First-principles data

Q: What does HSE06 on r²SCAN geometries give for a Ga atom (bonded to 5 O; to 4 O without the defect; 2.49 Å from the defect) at interstitial H (charge -1; as a hydroxyl; nearest metals In at 2.3 Å, Ga at 2.5 Å, Ga at 2.6 Å, Ga at 2.7 Å and Zn at 3.0 Å) in amorphous InGaZnO_x (In/Ga/Zn molar ratio 2/3/1) (remark: such values missed their lab check; a learned potential made the glass; metals trap two of the electrons, and in HSE06 such forms are almost never as stable as charge +1; includes a lasting rearrangement of the glass)?
A: The C_Q (e²qQ/h) of ⁷¹Ga is -8.5 MHz.

Q: What does DFT-r2SCAN give for a Ga atom (bonded to 4 O; 2.42 Å from the defect) at an O vacancy holding two H (charge +2; as one H on metal and a hydroxyl; the missing O was bonded to 2 Ga and 2 Zn; nearest metals Ga at 1.9 Å, Zn at 1.9 Å, Ga at 2.4 Å, Zn at 2.5 Å and Zn at 3.3 Å) in amorphous Ga-Zn oxide (Ga:Zn = 2:1) (remark: such values missed their lab check; a learned potential made the glass)?
A: The C_Q (e²qQ/h) of ⁷¹Ga is 22.2 MHz and the EFG asymmetry parameter η is 0.69.

Task: estimate the DFT-r2SCAN result for a Ga atom (bonded to 4 O; 3.10 Å from the defect) at an O vacancy (charge +2; the missing O was bonded to 3 Ga; nearest metals Ga at 2.2 Å, Ga at 2.6 Å, Ga at 2.6 Å, Ga at 3.1 Å and Ga at 3.2 Å) in amorphous InGaO_x (In/Ga = 1/2) (remark: such values missed their lab check; a learned potential made the glass; includes a lasting rearrangement of the glass).
Answer: C_Q (e²qQ/h) of ⁷¹Ga 27.1 MHz and EFG asymmetry parameter η 0.46

Q: What does HSE06 on r²SCAN geometries give for a Ga atom (bonded to 5 O; to 4 O without the defect; 3.10 Å from the defect) at interstitial H (charge -1; as a hydroxyl; nearest metals In at 2.7 Å, In at 2.9 Å, Ga at 3.1 Å, Ga at 3.2 Å and In at 3.2 Å) in amorphous InGaZnO_x (In/Ga/Zn molar ratio 1/2/1) (remark: such values missed their lab check; a learned potential made the glass; metals trap two of the electrons, and in HSE06 such forms are almost never as stable as charge +1; includes a lasting rearrangement of the glass)?
A: The C_Q (e²qQ/h) of ⁷¹Ga is 19.7 MHz.

Task: estimate the LAK on r²SCAN geometries result for a Ga atom (bonded to 4 O; 3.32 Å from the defect) at interstitial H (charge +1; as a hydroxyl; nearest metals Ga at 2.4 Å, In at 2.8 Å, Ga at 2.8 Å, Ga at 3.0 Å and In at 3.1 Å) in amorphous In-Ga-Zn oxide (In:Ga:Zn = 1:4:1) (remark: such values missed their lab check; a learned potential made the glass).
Answer: C_Q (e²qQ/h) of ⁷¹Ga 20.3 MHz

Q: What does HSE06 on r²SCAN geometries give for a Ga atom (bonded to 4 O; to 5 O without the defect; 2.35 Å from the defect) at an O vacancy (charge +2; the missing O was bonded to 1 In, 1 Ga and 1 Zn; nearest metals Ga at 2.4 Å, In at 2.5 Å, Zn at 2.6 Å, Ga at 2.8 Å and Zn at 3.3 Å) in low-density amorphous InGaZnO$_{4}$ (5.24 g/cm³) (remark: such values missed their lab check; a learned potential made the glass)?
A: The C_Q (e²qQ/h) of ⁷¹Ga is 14.5 MHz.

Q: What does LAK on r²SCAN geometries give for a Ga atom (bonded to 4 O; to 5 O without the defect; 3.16 Å from the defect) at interstitial H (charge +1; as a hydroxyl; nearest metals Ga at 2.3 Å, Ga at 2.5 Å, Ga at 2.5 Å, Ga at 2.7 Å and Ga at 3.2 Å) in amorphous InGaO_x (In/Ga = 1/5) (remark: such values missed their lab check; a learned potential made the glass)?
A: The C_Q (e²qQ/h) of ⁷¹Ga is -23.6 MHz.

Task: estimate the HSE06 on r²SCAN geometries result for a Ga atom (neighbours O at 1.90, 1.93, 1.94 and 2.06 Å; H at 1.57 Å; nearest metal Ga at 3.04 Å; 1.57 Å from the defect) at an O vacancy holding one H (charge -1; as H on metal; the missing O was bonded to 1 In and 2 Ga; nearest metals In at 1.5 Å, Ga at 2.1 Å, Ga at 2.1 Å, In at 3.2 Å and Ga at 3.4 Å) in amorphous In-Ga oxide (In:Ga = 2:1) (remark: such values missed their lab check; a learned potential made the glass; the structure isn't a minimum in HSE06; it may ionize in a larger cell; metals trap two of the electrons, and in HSE06 such forms are almost never as stable as charge +1).
Answer: C_Q (e²qQ/h) of ⁷¹Ga -15.2 MHz and EFG asymmetry parameter η 0.37

Task: estimate the HSE06 on r²SCAN geometries result for a Ga atom (bonded to 4 O and 1 H; to 4 O without the defect; 2.04 Å from the defect) at an O vacancy with one H 2.8 Å away (charge -1; as H on metal; the missing O was bonded to 3 In; the metals nearest to the vacant site are In at 1.6 Å, In at 1.8 Å, In at 2.3 Å, In at 3.2 Å and Ga at 3.6 Å) in amorphous In-Ga-Zn oxide (In:Ga:Zn = 3:1:1) (remark: such values missed their lab check; a learned potential made the glass; it may ionize in a larger cell; metals trap two of the electrons, and in HSE06 such forms are almost never as stable as charge +1).
Answer: C_Q (e²qQ/h) of ⁷¹Ga 17.1 MHz

Q: What does HSE06 on r²SCAN geometries give for a Ga atom (bonded to 4 O; to 5 O without the defect; 1.89 Å from the defect) at an O vacancy (charge +2; the missing O was bonded to 1 In, 1 Ga and 1 Zn; nearest metals Ga at 1.9 Å, Zn at 2.0 Å, In at 2.6 Å, Ga at 3.3 Å and Ga at 3.3 Å) in amorphous InGaZnO_x (In/Ga/Zn molar ratio 2/1/2) (remark: such values missed their lab check; a learned potential made the glass; includes a lasting rearrangement of the glass)?
A: The C_Q (e²qQ/h) of ⁷¹Ga is 21.5 MHz.

Task: estimate the HSE06 on r²SCAN geometries result for a Ga atom (bonded to 5 O; 3.87 Å from the defect) at an O vacancy (charge 0; the missing O was bonded to 3 Ga; nearest metals Ga at 1.4 Å, Ga at 1.5 Å, Ga at 2.8 Å, Ga at 3.2 Å and Ga at 3.3 Å) in Ga$_{2}$O$_{3}$ with an amorphous structure (remark: such values missed their lab check; a learned potential made the glass).
Answer: C_Q (e²qQ/h) of ⁷¹Ga 11.0 MHz

Task: estimate the r²SCAN with semicore states result for a Ga atom (bonded to 4 O at 1.82 to 1.87 Å) in amorphous In-Ga-Zn oxide (In:Ga:Zn = 1:1:2) (defect-free, quenched sample 7) (remark: such values missed their lab check; a learned potential made the glass).
Answer: C_Q (e²qQ/h) of ⁷¹Ga -7.7 MHz

Task: estimate the HSE06 on r²SCAN geometries result for a Ga atom (with a share of the trapped electrons; neighbours O at 1.86, 1.87 and 1.89 Å; nearest metal Ga at 2.62 Å; 1.69 Å from the defect) at an O vacancy (charge 0; the missing O was bonded to 3 Ga and 1 Zn; nearest metals Ga at 1.6 Å, Ga at 1.7 Å, Ga at 2.1 Å, Zn at 2.4 Å and Ga at 3.1 Å) in amorphous GaZnO_x (Ga/Zn = 1/2) (remark: such values missed their lab check; a learned potential made the glass).
Answer: C_Q (e²qQ/h) of ⁷¹Ga 10.0 MHz and EFG asymmetry parameter η 0.69

Q: What does HSE06 on r²SCAN geometries give for a Ga atom (neighbours O at 1.90, 1.92, 2.00 and 2.00 Å; H at 1.61 Å; nearest metal Ga at 2.93 Å; 1.61 Å from the defect) at an O vacancy with one H 2.1 Å away (charge -1; as H on metal; the missing O was bonded to 3 Ga; the metals nearest to the vacant site are Ga at 1.5 Å, Ga at 1.6 Å, Ga at 2.1 Å, Ga at 3.2 Å and Zn at 3.3 Å) in amorphous GaZnO_x (Ga/Zn = 5/1) (remark: such values missed their lab check; a learned potential made the glass; metals trap two of the electrons)?
A: The C_Q (e²qQ/h) of ⁷¹Ga is -23.1 MHz and the EFG asymmetry parameter η is 0.87.

Q: What does HSE06 on r²SCAN geometries give for a Ga atom (bonded to 4 O; 3.62 Å from the defect) at an O vacancy (charge 0; the missing O was bonded to 3 In and 1 Zn; nearest metals Zn at 1.7 Å, In at 2.0 Å, In at 2.2 Å, In at 2.8 Å and Zn at 3.0 Å) in amorphous InGaZnO_x (In/Ga/Zn molar ratio 5/1/3) (remark: such values missed their lab check; a learned potential made the glass; it may ionize in a larger cell)?
A: The C_Q (e²qQ/h) of ⁷¹Ga is -21.9 MHz.

Task: estimate the DFT-r2SCAN result for a Ga atom (neighbours O at 1.86, 1.88 and 1.89 Å; H at 1.56 Å; nearest metal Ga at 3.03 Å; 1.56 Å from the defect) at an O vacancy holding one H (charge -1; as H on metal; the missing O was bonded to 2 Ga and 1 Zn; nearest metals Ga at 1.7 Å, Ga at 2.0 Å, Zn at 2.2 Å, Ga at 3.6 Å and Ga at 3.6 Å) in amorphous GaZnO_x (Ga/Zn = 1/1) (remark: such values missed their lab check; a learned potential made the glass; metals trap two of the electrons).
Answer: C_Q (e²qQ/h) of ⁷¹Ga -16.7 MHz and EFG asymmetry parameter η 0.67

Task: estimate the DFT-r2SCAN result for a Ga atom (bonded to 4 O; 3.53 Å from the defect) at an O vacancy with one H 2.1 Å away (charge -1; as H on metal; the missing O was bonded to 2 Ga and 1 Zn; the metals nearest to the vacant site are Ga at 1.6 Å, Zn at 1.9 Å, Ga at 1.9 Å, Ga at 2.7 Å and Zn at 3.4 Å) in amorphous In-Ga-Zn oxide (In:Ga:Zn = 2:1:1) (remark: such values missed their lab check; a learned potential made the glass; it may ionize in a larger cell; metals trap two of the electrons, and in HSE06 such forms are almost never as stable as charge +1; the sign means little, as η is near 1).
Answer: C_Q (e²qQ/h) of ⁷¹Ga -4.7 MHz and EFG asymmetry parameter η 0.95

Q: What does r²SCAN with semicore states give for a Ga atom (bonded to 4 O at 1.83 to 1.94 Å) in amorphous In-Ga-Zn oxide (In:Ga:Zn = 1:3:2) (defect-free, quenched sample 6) (remark: such values missed their lab check; a learned potential made the glass)?
A: The C_Q (e²qQ/h) of ⁷¹Ga is 23.5 MHz.

Task: estimate the LAK on r²SCAN geometries result for a Ga atom (bonded to 5 O; to 6 O without the defect; 3.80 Å from the defect) at an O vacancy (charge +2; the missing O was bonded to 1 In, 2 Ga and 1 Zn; nearest metals Zn at 2.4 Å, Ga at 2.5 Å, In at 2.8 Å, Ga at 2.9 Å and Ga at 3.5 Å) in amorphous In-Ga-Zn oxide (In:Ga:Zn = 3:2:1) (remark: such values missed their lab check; a learned potential made the glass).
Answer: C_Q (e²qQ/h) of ⁷¹Ga -19.2 MHz

Q: What does LAK on r²SCAN geometries give for a Ga atom (bonded to 4 O; 3.74 Å from the defect) at an O vacancy with one H 3.6 Å away (charge -1; as H on metal; the missing O was bonded to 3 In and 1 Ga; the metals nearest to the vacant site are Ga at 1.3 Å, In at 1.7 Å, In at 2.6 Å, In at 2.6 Å and In at 3.7 Å) in amorphous In-Ga oxide (In:Ga = 3:1) (remark: such values missed their lab check; a learned potential made the glass; metals trap two of the electrons, and in HSE06 such forms are almost never as stable as charge +1)?
A: The C_Q (e²qQ/h) of ⁷¹Ga is 21.5 MHz.

Task: estimate the LAK on r²SCAN geometries result for a Ga atom (bonded to 5 O; 3.77 Å from the defect) at an O vacancy with one H 3.7 Å away (charge -1; as H on metal; the missing O was bonded to 4 In; the metals nearest to the vacant site are Ga at 1.7 Å, In at 1.7 Å, In at 1.8 Å, In at 3.2 Å and Zn at 3.6 Å) in amorphous InGaZnO_x (In/Ga/Zn molar ratio 4/1/1) (remark: such values missed their lab check; a learned potential made the glass; it may ionize in a larger cell; metals trap two of the electrons, and in HSE06 such forms are almost never as stable as charge +1).
Answer: C_Q (e²qQ/h) of ⁷¹Ga -15.1 MHz

Q: What does LAK on r²SCAN geometries give for a Ga atom (bonded to 4 O; 2.64 Å from the defect) at interstitial H (charge +1; as a hydroxyl; nearest metals Zn at 2.4 Å, Ga at 2.5 Å, Zn at 2.6 Å, Ga at 2.6 Å and Zn at 2.8 Å) in amorphous GaZnO_x (Ga/Zn = 1/5) (remark: such values missed their lab check; a learned potential made the glass; the sign means little, as η is near 1)?
A: The C_Q (e²qQ/h) of ⁷¹Ga is -4.5 MHz.

Task: estimate the DFT-r2SCAN result for a Ga atom (bonded to 4 O; 3.78 Å from the defect) at interstitial H (charge -1; as H on metal; nearest metals Ga at 1.5 Å, In at 2.3 Å, Ga at 3.2 Å, In at 3.3 Å and Ga at 3.3 Å) in amorphous In-Ga oxide (In:Ga = 1:1) (remark: such values missed their lab check; a learned potential made the glass; usually not the lowest form at this charge).
Answer: C_Q (e²qQ/h) of ⁷¹Ga -9.6 MHz and EFG asymmetry parameter η 0.47

Q: What does HSE06 on r²SCAN geometries give for a Ga atom (bonded to 4 O; 3.47 Å from the defect) at an O vacancy (charge 0; the missing O was bonded to 4 Zn; nearest metals Zn at 1.6 Å, Zn at 1.7 Å, Zn at 1.8 Å, Zn at 1.8 Å and Ga at 3.5 Å) in amorphous InGaZnO_x (In/Ga/Zn molar ratio 1/1/4) (remark: such values missed their lab check; a learned potential made the glass)?
A: The C_Q (e²qQ/h) of ⁷¹Ga is -9.9 MHz.